GGA-PBEsol gives Ag$_{3}$Au$_{5}$Ti$_{4}$ (space group I4mm, #107) (I4mm order with 40% unlike pairs) a volume of 16.7 Å³ per atom.